First-principles data

1. bare Cu(111), reaction aniline → NHPh* + H* (dissociative adsorption), 0.88 nm² cell: transition-state theory on rev-vdW-DF2//r²SCAN+rVV10 (remark: r2SCAN+rVV10 missed its lab check on barriers) lg(k/s⁻¹), adsorbed state → TS, at 300 °C 2.6, lg(k/s⁻¹), adsorbed state → TS, at 400 °C 4.1
2. otherwise hydrogen-terminated Si(110) surface, band of the antisymmetric Ge-H stretch of GeH3 bonded to Ge (one mode per cell) at the reacting site before the step GeH3* → GeH* + H2(g) (at two bonded surface atoms (Ge-GeH3 and Ge-H)), 1.3 nm² cell: rev-vdW-DF2 harmonic frequency ω 2053 cm^-1
3. a-Si2N2O with mixed termination (1.7 NH2 + 3.4 OH + 3.4 NH per nm²), reaction NH2* + BuSH → SBu* + NH3 (BuSH = butanethiol), 1.18 nm² cell: r²SCAN+rVV10 (remark: not checked against measurements; its edge-sharing tetrahedra may be unusually reactive; one patch of a glass that a learned potential made; the gaseous product is hardly bound there; the slab has a lower form) energy of the adsorbed products relative to the separated reactants -0.31 eV
4. formation of iPr-amd* and SiCl3* from SiCl3N(C(CH3)(NCH(CH3)2))(CH(CH3)2)* on the CoSi2(111) surface terminated by Si atoms, iPr-amd: N,N'-diisopropylacetamidinate: rev-vdW-DF2 (remark: a lower path, on which other bonds change too, may exist) N-Si separation at the saddle point for the dissociating bond 2.08 angstrom, magnitude of the TS imaginary frequency with the slab atoms held fixed 46 cm^-1, q_ads(TS), net Bader charge -0.57 e, ΔE_ZPE‡ for the forward reaction -0.05 eV
5. electron-impact ion-pair formation from gas-phase TaH2Cl2 giving TaHCl2⁺ and H⁻: r²SCAN-D4//ωB97X-D3(BJ) (remark: not checked against measurements) thermochemical reaction threshold ΔE(0 K) 10.02 eV
6. Hf0.5Zr0.5O2:La,Gd (P21/c monoclinic), La on 3.12% and Gd on 3.12% of cation sites, compensating vacancies on 1.56% of O sites, stress-free, one quasi-random Hf15Zr15LaGdO63 cell: r²SCAN+rVV10 effective coordination number of lanthanum 5.8, average bond distance of La to its bonded neighbors 2.365 angstrom, effective coordination number of hafnium 6.6, average bond distance of Hf to its bonded neighbors 2.124 angstrom, effective coordination number of zirconium 6.6, average bond distance of Zr to its bonded neighbors 2.141 angstrom
7. hydroxylated (101) surface of α-cristobalite SiO2, 4.9 OH nm⁻², all single silanols, reaction O-SiH2I* + O3 → O-SiHI(OOOH)* (oxidant's insertion; following O-H* + SiH2I2 → O-SiH2I* + HI; the grafted Si is bonded to one O of the surface), 1.63 nm² cell: rev-vdW-DF2//r²SCAN+rVV10 (remark: not checked against measurements) reactant adsorption energy (negative if bound) -0.40 eV, overall reaction energy, from the separated reactants to the product -3.44 eV
8. non-crystalline HfO2 with 6.7 surface OH groups per square nanometer, reaction O-H* + Hf(NMe2)4 → O-Hf(NMe2)3* + HNMe2 (Hf(NMe2)4 = tetrakis(dimethylamido)hafnium) at a full inhibitor layer of butanethiol (bound by BuSH + OH* → C4H9S* + H2O; 3.3 per nm²), less one molecule per cell,, 1.19 nm² cell, gas at 10 Pa: transition-state theory on ωB97M-V//r²SCAN+rVV10 (remark: not checked against measurements; an unconfirmed saddle; one patch of a glass that a learned potential made; with estimated vibrations) base-10 logarithm of the reverse rate coefficient in s⁻¹ at 250 °C 7.1, log10 of the reactive sticking probability at 250 °C 0.0
9. AsH3 adsorbed on fluorinated β-Ga2O3(010), with 2.9 terminal F and 8.7 bridging F per nm², coverage 0.73 per nm², intact: r²SCAN+rVV10 (remark: the surface is metastable, as it has a lower form; a bond of the surface opens) shortest bond from adsorbate As to surface Ga 2.45 angstrom, largest Δd(As-H) on adsorption -0.029 angstrom
10. clean tungsten (110) surface, reaction MoCl5 → MoCl4* + Cl* at a full inhibitor layer of trichloro(propyl)silane (bound by Si(nPr)Cl3 → SiC3H7* + 3 Cl*; 1.3 per nm²), 1.48 nm² cell, gas at 10 Pa: transition-state theory on rev-vdW-DF2//r²SCAN+rVV10 (remark: not checked against measurements; from a constrained structure, not a true saddle; its electronic state is in doubt; other bonds change too; the inhibitors move aside, over an unknown barrier; with estimated vibrations) base-10 logarithm of the reverse rate coefficient in s⁻¹ at 400 °C 11.0
11. amorphous InGaZnO4 of low density (5.53 g/cm³), O atom (neighbours Ga at 1.80 Å (which has 3 O), Ga at 1.96 Å (4 O), Zn at 2.13 Å (5 O); 2.98 Å from the defect) at an O vacancy holding one H (charge -1; as H on metal; the missing O was bonded to 2 In, 1 Ga and 1 Zn; nearest metals Zn at 1.9 Å, Ga at 2.0 Å, In at 2.6 Å, In at 2.8 Å and Ga at 3.2 Å): HSE06 on r²SCAN geometries (remark: such values missed their lab check; a learned potential made the glass; metals trap two of the electrons, and in HSE06 such forms are almost never as stable as charge +1) ¹⁷O quadrupolar coupling constant C_Q 4.76 MHz, EFG tensor asymmetry 0.83
12. amorphous indium zinc oxide with an atomic In:Zn ratio of 2:1, O atom (neighbours In at 2.13 Å (which has 6 O), In at 2.16 Å (4 O), In at 2.20 Å (5 O), In at 2.57 Å (6 O); 2.88 Å from the defect) at an O vacancy holding one H (charge -1; as H on metal; the missing O was bonded to 3 In; nearest metals In at 2.0 Å, In at 2.0 Å, In at 2.2 Å, In at 3.3 Å and In at 3.8 Å): HSE06 on r²SCAN geometries (remark: such values missed their lab check; a learned potential made the glass; the structure isn't a minimum in HSE06; it may ionize in a larger cell; metals trap two of the electrons, and in HSE06 such forms are almost never as stable as charge +1; includes a lasting rearrangement of the glass) ¹⁷O quadrupolar coupling constant C_Q 2.95 MHz, EFG tensor asymmetry 0.79
13. As dangling bond (backed by two Ga and one As) near the interface of Al2O3 on As-terminated GaAs(001), 1.6 Å into the GaAs from interface 2, the lower As-terminated (001) face of GaAs against Al2O3, total charge 0, reaction: As• + H2 → As-H + H: r2SCAN (remark: one path at one site in one model; the bonds that change differ from those named; the released atom ends up bonded, not free; only H's modes are counted, with one too many at the saddle; not checked against measurements) zero-point energy of the transition state minus that of the reactant state, with hydrogen -0.073 eV, zero-point vibrational energy (ZPVE) correction to the forward barrier height, deuterium case -0.051 eV, ZPVE correction to the reverse reaction barrier with H -0.111 eV, ZPE(transition state) − ZPE(final state) for deuterium -0.079 eV, reaction-energy shift from zero-point motion for ¹H 0.038 eV, zero-point energy correction to the reaction energy, with deuterium 0.027 eV
14. gas-phase reaction [Cu(triaz)]2 → 2 Cu(triaz), triaz: 1,3-diisopropyltriazenido: r²SCAN-D4//PBE0-D3(BJ) (remark: not checked against measurements; the functionals disagree widely) Δ_dissH(298 K) 464.4 kJ mol⁻¹
15. polar orthorhombic (Pca21) HfO2 with Ce on 6.25% of the cation sites, (111) film at +3% biaxial strain, one quasi-random Hf30Ce2O64 cell, uniform polarization reversal with the polar and spacer layers swapping roles: r²SCAN+rVV10 (remark: not checked against measurements) ferroelectric switching energy barrier 40.5 meV per formula unit, energy of the polarization-reversed state with respect to the starting state, for a fixed dopant arrangement 0.0 meV per formula unit, Ps = ΔP/2 along the c axis 42.6 μC/cm2, spontaneous polarization along the film normal 24.0 μC/cm2
16. amorphous mixed oxide of indium, gallium and zinc in the atomic proportions 2:2:1, O atom (bonded to 1 In and 2 Ga at 1.81 to 2.09 Å), defect-free, quenched sample 1: LAK on r²SCAN geometries (remark: such values missed their lab check; a learned potential made the glass) ¹⁷O quadrupolar coupling constant C_Q 3.04 MHz
17. tetragonal BaTiO3(001) film (space group P4mm) between two short-circuited SrO-terminated SrRuO3(001) electrodes, 17 cation planes thick, ending in TiO2, cubic perovskite SrRuO3 strained to fit the film, abrupt single-domain model, with Hf in place of all the outermost cations at its top interface, at the bottom electrode: RPBE on r²SCAN+rVV10 geometries (remark: the same calculation in r2SCAN+rVV10 missed its lab check; a band edge may be pinned at the Fermi level; includes any change in the interface's bonding) switching-induced shift of the electron injection barrier (P away from minus toward the electrode) 0.73 eV
18. aluminum nitride (AlN) (P63mc), shear displacement of 1/3[-12-10] across the (10-10) slip plane, between atomic planes 1.78 Å apart, under 2% compressive biaxial strain in the plane: LDA on r²SCAN geometries (remark: not checked against measurements) γus (normal relaxation only) 2247 mJ/m²
19. bare (101) surface of anatase TiO2, etch step PF3(g) → F (on 1 Ti) + PF2 (on 1 O and 1 Ti) (PF3 breaking its P-F bond), 1.16 nm² cell: r²SCAN+rVV10 (remark: not checked against measurements) E_ads of the reactant (negative if bound) -0.51 eV, energy of the product state with respect to the non-interacting reactants -1.25 eV
20. amorphous mixed oxide of indium, gallium and zinc in the atomic proportions 2:1:1, O atom (bonded to 3 In and 1 Zn; 3.10 Å from the defect) at interstitial H (charge -1; as H on metal; nearest metals In at 1.8 Å, Ga at 2.4 Å, In at 2.6 Å, In at 3.2 Å and Zn at 3.4 Å): r2SCAN (remark: such values missed their lab check; a learned potential made the glass; usually not the lowest form at this charge; includes a lasting rearrangement of the glass) ¹⁷O quadrupolar coupling constant C_Q 2.86 MHz, EFG tensor asymmetry 0.75
21. bare (110) face of NiAl, Cl atom (bonded to Mo, and to Al of the surface; one of 2 alike) of intact adsorbed MoO2Cl2, coverage 1.08 per nm²: PBEsol ΔSCF on r²SCAN+rVV10 geometries (remark: not checked against measurements) Cl 2p3/2 core-level shift (CLS) from Cl bound to Mo in gas-phase MoO2Cl2 after conversion to the vacuum scale by adding the adsorbate-free surface's work function -3.19 eV
22. HfO2:Y,Ce (P21/c monoclinic), Y on 12.5% and Ce on 6.25% of cation sites, compensating vacancies on 3.12% of O sites, stress-free, one quasi-random Hf26Y4Ce2O62 cell: LDA (remark: not checked against measurements) calculated electronic band gap (counting any defect levels) 1.94 eV
23. reaction Cu(hfac)(vtms)(g) + 3 Al(CH3)3(g) → CuAl2(s) + Al(hfac)(CH3)2(g) + vtms(g) + 7/8 CH3CCH(g) + 35/8 CH4(g), hfac: hexafluoroacetylacetonate, vtms: vinyltrimethylsilane, SiC5H12: rev-vdW-DF2 (remark: this method missed its lab check, putting depositions too far uphill) ΔEel for the reaction -2.91 eV, reaction free energy at 200 °C with each gas at 1 bar -4.29 eV, reaction free energy at 300 °C with each gas at 1 bar -4.58 eV, reaction free energy at 400 °C with each gas at 1 bar -4.86 eV
24. lanthanum- and titanium-doped Pca2_1 Hf0.5Zr0.5O2 with the two dopants on 12.5% and 6.25% of the cation sites respectively and 3.12% of the O sites vacant for charge compensation, stress-free, one quasi-random Hf13Zr13La4Ti2O62 cell, lowest unconstrained path found for polarization reversal in 32 formula units: HSE06 on r²SCAN+rVV10 geometries (remark: not checked against measurements) ferroelectric switching energy barrier 41.8 meV per formula unit
25. HNMe2 adsorbed on diamond(100)-(2×1), with one H on each dimer atom, coverage 0.99 per nm², intact: r²SCAN+rVV10 d_min(H_ads···H_surf), nonbonded 2.33 angstrom
26. gaseous nOctSH, name: 1-octanethiol: r²SCAN-D4//ωB97X-D3(BJ) (remark: not checked against measurements; the ion is at best metastable) electron affinity (adiabatic, anion in loosely held pieces) -0.31 eV, anion VDE (anion is a weakly bound complex of fragments) 2.58 eV
27. gas-phase dissociative electron attachment e⁻ + Mo(NtBu)(NMe2) → Mo(NMe2)⁻ + NtBu: r²SCAN-D4//ωB97X-D3(BJ) (remark: not checked against measurements) thermochemical reaction threshold ΔE(0 K) 4.22 eV
28. zinc-blende SiGe (F-43m), pair made of substitutional P on the Ge site and an O interstitial defect, an ordered alloy, in its lowest form at each charge: DD-r²SCAN (remark: not checked against measurements) relaxation volume of the defect with charge -1, electron chemical potential at the VBM -0.2 Å³, relaxation volume at charge -1, Fermi level at the bottom of the conduction band 2.5 Å³, lower bound over defect orientations of the formation energy change per unit tensile biaxial strain in the (001) plane, charge -1, Fermi level at VBM -20 meV/%, biaxial strain coefficient of the defect formation energy ((001) plane, tensile positive), highest value over all orientations, charge state -1, Fermi energy at the valence-band edge 43 meV/%, minimum ∂E_form/∂ε over orientations, uniaxial tension along [110] with lateral relaxation, charge state -1, Fermi level at Ev -10 meV/%, formation energy change per unit tensile strain under [110] uniaxial stress, highest value over orientations, q = -1, EF at the valence band maximum 37 meV/%
29. tungsten disilicide (WSi2), (2 2 -1) face, C11b structure, unreconstructed, vicinal to (110), second lowest-energy edge termination in PBEsol at midway chemical potentials, whose least coordinated atom is Si with 5 neighbours, stoichiometric: PBEsol (remark: not checked against measurements) specific surface energy 2.67 J/m^2
30. clean (0001) facet of α-phase Al2O3, ordered monolayer of the carboxylic acid C13H23F3O2 (R-COOH → RCOO* + H*, R = 12,12,12-trifluorododecyl, H* on a surface anion), 2.56 molecules per nm², 1 per cell: optB88-vdW on rev-vdW-DF2 geometries (remark: this kind of calculation missed its lab check; such changes were mostly too negative) work function change upon coating (vacuum level shift, no band bending) -1.01 eV
31. dissociation of adsorbed CH3NC(CH3)(O)NCH3 into adsorbed N,N'-dimethylacetamidinate and O on Ru(10-15), Me-amd: N,N'-dimethylacetamidinate: r²SCAN+rVV10//rev-vdW-DF2 (remark: the same calculation in rev-vdW-DF2 missed its lab check) transition-state energy relative to the adsorbed reactant 0.59 eV
32. the aqueous cleavage of the Si-O bond of Si(CH2Cl)(OH)2-OSiH3 (a cluster model of a low-k film or a silane's monolayer) by HF with H3O⁺, 3 further explicit waters, etchant at 1 mol/L, its parts already together, associative path: ωB97M-V/C-PCM//B3LYP-D4 (remark: this method missed its lab check) ΔGPC relative to isolated reactants (T = 25 °C) 7.7 kJ mol⁻¹